{"compound": "AlB5As6", "space_group": "Pm, No. 6", "method": "r2SCAN+rVV10", "computed Eg [eV]": 0.76}
{"compound": "ordered Si0.5Ge0.5", "space_group": "R-3m, No. 166", "system": "(0001) biaxial strain, ε = -0.75%", "method": "DFT-HSE06", "computed Eg [eV]": 0.93, "experiment": "Si0.5Ge0.5 (alloy, amorphous): optical gap 1.45 eV (film, hydrogenated a-Si,Ge:H, about 50 at.% Ge, glow discharge, Tauc plot)"}
{"compound": "Ba2ZnMoO6", "space_group": "Fm-3m", "system": "-0.75% biaxial strain in the (001) plane", "method": "HSE06@PBE", "computed Eg [eV]": 4.11}
{"compound": "PbSnO2", "system": "sheet, +1.5% uniaxial strain along the shortest lattice vector", "method": "revPBE", "computed Eg [eV]": 2.34}
{"compound": "B3 ZrC", "method": "GW (G₀W₀@PBE)", "computed Eg [eV]": 0.50}
{"compound": "InGaAl8As10", "space_group": "Cm, No. 8", "system": "+2% biaxial strain parallel to (100), zero out-of-plane strain", "method": "HSE06@PBE", "computed Eg [eV]": 1.58}
{"compound": "CaMg2Sb2", "space_group": "P-3m1", "system": "+0.5% uniaxial strain along [11-20]", "method": "TASK", "computed Eg [eV]": 1.94}
{"compound": "InAlAsSb", "space_group": "P-4m2, No. 115", "method": "TPSS", "remark": "doubtful: the gap is so narrow that the bands may be crossed or inverted", "computed Eg [eV]": 0.14}